Calculated properties

According to r²SCAN, CaLaPd<sub>2</sub> (P4/mmm) has an average volume per atom of 23.3 Å3/atom.

According to HSE, NaCuTe2Se4 (I-42m) has a calculated band-gap energy (incl. SOC) of 0.00 eV.

According to r²SCAN, Ba2Pt6CuSi (R-3m) has a ρ × λ (worst axis) of 108 ×10⁻¹⁶ Ω m².

According to r²SCAN, Sc<sub>6</sub>As<sub>2</sub>PSe<sub>3</sub> (C2/m) has a 450 nm reflectance of 33 %, a 550 nm reflectance of 28 %, a 633 nm reflectance of 25 % and a 650 nm reflectance of 25 %.

According to r²SCAN, Fr<sub>3</sub>OsO<sub>4</sub> (I4/mmm) has an effective mass of electrons of 12.00 m_e.

According to r²SCAN, Li3LaBi2 (P-3m1) has a bulk modulus K of 39 GPa.

According to r²SCAN, La<sub>7</sub>NiRh<sub>4</sub> (Cm) has an average Bader volume per La atom of 25.6 Å^3, an average Bader volume per Ni atom of 26.3 Å^3 and an average Bader volume per Rh atom of 31.2 Å^3.

At the r²SCAN level, SrNiIn<sub>3</sub> (I4mm) shows an average Bader charge of Sr of 1.37 e, an average Bader charge of Ni of -0.66 e and an average Bader charge of In of -0.24 e.

At the r²SCAN level, Y7Fe4C9 (C2/m) shows a shear modulus G of 63.5 GPa, a Young's modulus of 161 GPa, a negative ratio of transverse to axial strain of 0.27, a volumetric mass density of 5.31 g/cm³, a bulk modulus (K) of 116 GPa and a universal anisotropy of 1.3.

At the r²SCAN level, MoCr<sub>8</sub> (I4/mmm) (remark: metallic, and in good metals electrons carry most of the heat) shows a Pugh's ratio B/G of 1.00, a longitudinal sound velocity of 6.19 km s⁻¹, a transverse wave speed c<sub>T</sub> of 4.05 km s⁻¹, an average speed of sound of 4.44 km s⁻¹, a characteristic Debye temperature Θ of 559 K and a minimum lattice contribution to the thermal conductivity of 1.4 W m-1 K-1.

According to r²SCAN, Nb<sub>2</sub>Mo<sub>4</sub>Ge<sub>3</sub>C<sub>3</sub> (C2/c) has a free-carrier plasma frequency of 3.92 eV, a root mean square (RMS) electron velocity on the Fermi surface of 3.73 ×10⁵ m/s, a ρ<sub>0λ</sub> product of 12.9 ×10⁻¹⁶ Ω m², a smallest intraband plasma frequency of 3.07 eV, a maximum plasma frequency of 4.38 eV and a ρλ along the most favorable axis of 10.2 ×10⁻¹⁶ Ω m².

According to r²SCAN, La<sub>3</sub>Ir<sub>4</sub>Zn<sub>7</sub> (C2/m) has a DOS(E<sub>F</sub>) of 0.44 per eV per atom.

According to r²SCAN, Gd4Zr3O12 (P1) has an average Bader volume per Gd atom of 14.4 Å^3, an average Bader volume per Zr atom of 10.3 Å^3 and an average Bader volume per O atom of 14.0 Å^3.

According to r²SCAN, Ca<sub>2</sub>Ag<sub>5</sub>F<sub>12</sub> (P-1) has a bulk modulus K of 40 GPa.

According to r²SCAN+U shifted to the HSE06 gap, FeGe<sub>2</sub>O<sub>4</sub> (Imma) has a refractive index along the a axis at 589 nm of 2.45, an index of refraction for b-polarized light (589 nm) of 2.46 and a refractive index n<sub>c</sub> at 589 nm of 2.58.

According to r²SCAN+rVV10, Cs<sub>2</sub>Y<sub>2</sub>PuS<sub>6</sub> (C2/m) has a V<sub>zz</sub> at the Cs nucleus of -13.3 ×10²¹ V/m², a Cs quadrupolar asymmetry parameter η<sub>Q</sub> of 0.05, a magnitude of the Cs quadrupole coupling constant of 1.10 MHz, a frequency of the uppermost Cs NQR line of 0.236 MHz, a V<sub>zz</sub> at the Y nucleus of 2.70 ×10²¹ V/m² and an Y quadrupolar asymmetry parameter η<sub>Q</sub> of 0.19.

At the r²SCAN+U+rVV10 shifted to the HSE06 gap level, CoTcO<sub>4</sub>Cl (P-1) shows a n(589 nm) at 17° from the a axis of 2.29, a RI at 589 nm (vibration direction 38° from b) of 2.35 and a refractive index at 56° from [001] at a wavelength of 589 nm of 2.38.

At the r²SCAN level, Ca<sub>2</sub>Ag<sub>4</sub>Zn<sub>3</sub>Ga (P-4m2) shows a N_3d(E<sub>F</sub>) of Ca in states/(eV·Ca atom) of 0.61, a N_4d(E<sub>F</sub>) of Ag in states/(eV·Ag atom) of 0.051, a N_3d(E<sub>F</sub>) of Zn in states/(eV·Zn atom) of 0.007, a N_4s(E<sub>F</sub>) of Ga in states/(eV·Ga atom) of 0.048 and a N_4p(E<sub>F</sub>) of Ga in states/(eV·Ga atom) of 0.82.

At the r²SCAN+rVV10 level, Na<sub>2</sub>CaIrCl<sub>8</sub> (P2/m) shows a m<sub>h</sub>* at 6° from [101] of 4.0 m_e, a m<sub>h</sub>* at 10° from [10−1] of 6.0 m_e and a b-axis hole mass m<sub>h</sub>,b of 6.4 m_e.

According to r²SCAN, Sr3Zn2Ga2 (C2/m) has an elastic modulus c<sub>46</sub> of 1.3 GPa.

At the r²SCAN level, Zn<sub>2</sub>In<sub>3</sub> (P6<sub>3</sub>/mmc) shows a 450 nm reflectance of 84 %, a 550 nm reflectance of 84 %, a 633 nm reflectance of 84 % and a 650 nm reflectance of 84 %.

At the r²SCAN+rVV10 level, C<sub>6</sub>H<sub>8</sub>Cl<sub>2</sub>N<sub>2</sub>Pt (P2/c) shows a V<sub>zz</sub> at the N nucleus of -3.33 ×10²¹ V/m², a N quadrupolar asymmetry parameter η<sub>Q</sub> of 0.88, a magnitude of the N quadrupole coupling constant of 1.64 MHz, a frequency of the uppermost N NQR line of 1.60 MHz, a V<sub>zz</sub> at the Cl nucleus of 17.3 ×10²¹ V/m² and a Cl quadrupolar asymmetry parameter η<sub>Q</sub> of 0.19.

At the HSE06 with spin–orbit coupling level, B1 lead selenide shows an electron density-of-states effective mass of 0.14 m_e, a 300 K effective density of conduction-band states N<sub>C</sub> of 1.3e+18 cm^-3, a hole effective mass m<sub>h</sub>* of 0.072 m_e, a hole DOS effective mass of 0.15 m_e and a 300 K effective density of valence-band states N<sub>V</sub> of 1.4e+18 cm^-3. In the lab, it shows a hole mass of 0.34 m_e (halite).

At the r²SCAN level, Sc<sub>2</sub>Mn<sub>5</sub>B<sub>4</sub> (Fmmm) shows an ε<sub>2</sub> at 3 eV excluding the intraband (Drude) term of 14 and an ε<sub>2</sub> at 5 eV excluding the intraband (Drude) term of 8.2.